Simulation summary

Task: estimate the PBEsol result for a neutral hydrogen interstitial defect (H_i) in Zn2STe (space group P3m1, No. 156) (vs. pure elements, 36 atoms/cell).
Answer: formation enthalpy 1.55 eV

Task: estimate the LAK result for a neutral nickel vacancy defect (Vac_Ni) in NiN2O6 (space group Pa-3, No. 205) (vs. pure elements, 36 atoms/cell) (remark: doubtful: it includes the strain energy of another functional's geometry).
Answer: formation enthalpy 6.03 eV

Task: estimate the PBEsol result for a neutral tin vacancy defect (Vac_Sn) (site 3 of 3) in Sn3Si2 (space group R-3m, No. 166) (supercell size: 30 atoms, chemical potential limit: Sn-rich).
Answer: formation enthalpy 1.14 eV

Q: What does PBE give for a neutral indium vacancy defect (Vac_In) in a sheet of InBiSe3 (vs. pure elements, 20 atoms/cell)?
A: The formation enthalpy is 3.67 eV.

Task: estimate the SevenNet-0 (machine-learned potential) result for a neutral nickel vacancy defect (Vac_Ni) in NiPtSi2 (space group Pmn21, No. 31) (vs. pure elements, 32 atoms/cell).
Answer: formation enthalpy 1.29 eV

Task: estimate the PBEsol result for a neutral Ir vacancy in NbRu2Ir (space group P4/mmm) (32-atom cell, from the pure elements).
Answer: formation enthalpy 3.61 eV

Task: estimate the PBE+D3(BJ) result for a neutral In vacancy (site 3 of 4) in In4TeSe2S (space group P3m1) (32-atom cell, from the pure elements).
Answer: formation enthalpy 2.63 eV

Task: estimate the PET-OMat-S (machine-learned potential) result for a neutral cobalt vacancy defect (Vac_Co) (site 3 of 3) in Co3RhFe4 (space group P4/mmm, No. 123) (vs. pure elements, 32 atoms/cell).
Answer: formation enthalpy 1.79 eV

Task: estimate the MACE-MPA-0 (machine-learned potential) result for a neutral germanium-on-tantalum antisite (Ge_Ta) (10-fold site) in Ta3Ge2Si4 (space group C2, No. 5) (vs. pure elements, 27 atoms/cell).
Answer: formation enthalpy 3.68 eV

Task: estimate the MACE-MPA-0 (machine-learned potential) result for a neutral tungsten vacancy defect (Vac_W) in WTiN (space group P3m1, No. 156) (vs. pure elements, 27 atoms/cell).
Answer: formation enthalpy 1.67 eV

Task: estimate the PBEsol result for a neutral Si vacancy in Pd6GeSi2 (space group P31m) (27-atom cell, from the pure elements).
Answer: formation enthalpy 2.20 eV

Q: What does PET-OMat-S (machine-learned potential) give for a neutral hafnium-on-zirconium antisite (Hf_Zr) (site 2 of 2) in Zr3HfO8 (space group Pmm2, No. 25) (vs. pure elements, 24 atoms/cell)?
A: The formation enthalpy is -0.26 eV.